DFT results

At the DFT-PBEsol level, the neutral O interstitial (Oᵢ) in ScPt₇ (Fm3̄m) (supercell size: 32 atoms) shows a D(E) averaged from about 0.4 eV below to about 0.4 eV above EF of 0.894 states/eV per atom.
At the DFT-r2SCAN level, Hg replacing Au (Hg_Au) (4-fold site) in Ba₂PdAu₃Zn₄ (P4̄m2) (substitution level 1/12) shows a D(E) averaged from about 0.4 eV below to about 0.4 eV above EF of 0.463 states/eV per atom.
At the DFT-PBEsol level, a neutral Sb-on-Ag antisite (Sb_Ag) in V₃Ag₂SbS₆ (P6̄2m) (supercell size: 36 atoms) shows a D(E) averaged from about 0.4 eV below to about 0.4 eV above EF of 0.373 states/eV per atom.
According to DFT-HSE06, AgCu4 (I4/mmm) has a D(E) averaged from about 0.4 eV below to about 0.4 eV above EF of 0.231 states/eV per atom.
At the DFT-PBEsol level, Ta replacing Sc (Ta_Sc) in Sc₂SbSe (R3̄m) (substitution level 1/14) shows a D(E) averaged from about 0.4 eV below to about 0.4 eV above EF of 0.426 states/eV per atom.
At the OFR2 level, Fe replacing Pd (Fe_Pd) in PdAl₂ (Fm3̄m) (substitution level 1/16) shows a D(E) averaged from about 0.4 eV below to about 0.4 eV above EF of 0.405 states/eV per atom.
According to DFT-PBEsol, As replacing Sb (As_Sb) in Hf₄Bi₂SbP (P3̄m1) (substitution level 1/4) has a D(E) averaged from about 0.4 eV below to about 0.4 eV above EF of 0.304 states/eV per atom.
At the DFT-HSE06 level, In replacing Si (In_Si) in NbNiSi (P4/nmm) (substitution level 1/8) shows a D(E) averaged from about 0.4 eV below to about 0.4 eV above EF of 0.570 states/eV per atom.